Calculated properties

Within PET-MAD-S 1.6+D3(BJ) (machine-learned potential), AlInSb$_2$ in P$\bar{4}$m2 (-1.6% biaxial strain in the (001) plane) is found to have an E(ε) − E(0) of 3.321 meV per atom and a mean biaxial stress (tension positive) of -1.056 GPa.
ZnHgTe$_2$ in P$\bar{4}$m2 (+3% biaxial strain in the (001) plane, other dimensions held) was studied in Stillinger-Weber (force field), where its E(ε) − E(0) equals 17.93 meV per atom and its mean biaxial stress (tension positive) equals 2.947 GPa.
Within rigid-ion Morse (force field), LN-type zinc metastannate (+3% biaxial strain in the (11-20) plane, other dimensions held) is found to have an E(ε) − E(0) of 23.91 meV per atom and a mean biaxial stress (tension positive) of 10.68 GPa.
SnInAg$_{10}$ in C2/m (-1.5% biaxial strain in the (001) plane) was studied in PBEsol (remark: doubtful), where its E(ε) − E(0) equals 1.633 meV per atom.
Within rSCAN, Ga$_2$S$_2$Se in Cc (-3% biaxial strain in the (001) plane) is found to have an E(ε) − E(0) of 11.74 meV per atom and a mean biaxial stress (tension positive) of -2.731 GPa.
Within MS-B86bl, B1 cadmium sulphide (+1% uniaxial strain along [111]) is found to have an E(ε) − E(0) of 0.479 meV per atom and a tension-positive uniaxial stress of 0.920 GPa.
Within HSE06, AlSb in P63/mmc (+2% biaxial strain in the (0001) plane, other dimensions held) (remark: doubtful) is found to have an E(ε) − E(0) of 8.859 meV per atom.
CaK$_2$IBr$_3$ in Cm (+2% uniaxial strain along [010]) was studied in MS0, where its E(ε) − E(0) equals 1.276 meV per atom and its tension-positive uniaxial stress equals 0.601 GPa.
Within r2SCAN+D3(BJ), BaB$_2$GeO$_6$ in R$\bar{3}$ (+0.75% uniaxial strain along [0001]) is found to have an E(ε) − E(0) of 0.165 meV per atom and a tension-positive uniaxial stress of 0.584 GPa.
Within LDA, L1₂-ordered AgPt$_3$ (+2.4% biaxial strain in the (001) plane) (remark: doubtful) is found to have an E(ε) − E(0) of 8.408 meV per atom.
AlBP$_2$ in Pmn2$_1$ (+1.6% uniaxial strain along [001]) was studied in MACE-MPA-0 (machine-learned potential), where its E(ε) − E(0) equals 1.550 meV per atom and its tension-positive uniaxial stress equals 1.957 GPa.
B$_2$Al$_4$P$_5$As in P3m1 (+1.5% biaxial strain in the (0001) plane, other dimensions held) was studied in AM05, where its E(ε) − E(0) equals 5.054 meV per atom and its mean biaxial stress (tension positive) equals 2.958 GPa.